Task: estimate the DFT (r2SCAN) result for a complex of an Y dopant on an Al site and a Li dopant on an Al site (YAl–LiAl) in w-AlN (charge -2) (remark: such values missed their lab check, which had only other elements).
Answer: initial-state Al 2p core-level binding energy shift relative to the pristine crystal, averaged over 2 atoms at 2.8 Å from the defect center (lower value of 2 inequivalent site types at that distance) -1.28 eV, aluminum 2p initial-state chemical shift in binding energy, referenced to the perfect lattice and averaged over the 2 atoms in the higher-valued of 2 distinct sets lying 2.8 Å from the centre of the defect -1.16 eV, Al 2p XPS binding energy shift from the pristine host (initial-state approximation, one atom 3.6 Å away from the defect center) -0.72 eV, ΔEB(Al 2p) relative to the perfect crystal (initial state, mean of 2 atoms 4.0 Å from the defect centre) -1.15 eV and ΔEB(Al 2p) relative to the perfect crystal (initial state, mean of 2 atoms 4.2 Å from the defect centre) -1.11 eV

Q: What does DFT (r2SCAN) give for a complex of an Y dopant on an Al site and a C dopant on an Al site (YAl–CAl) in alpha-Al₂O₃ [R-3c] (charge +1) (remark: such values missed their lab check, which had only other elements)?
A: The Al 2p XPS binding energy shift from the pristine host (initial-state approximation, one atom 3.0 Å away from the defect center) is 0.80 eV, the Al 2p XPS binding energy shift from the pristine host (initial-state approximation, one atom 4.2 Å away from the defect center) is 0.63 eV and the Al 2p XPS binding energy shift from the pristine host (initial-state approximation, one atom 4.4 Å away from the defect center) is 0.68 eV.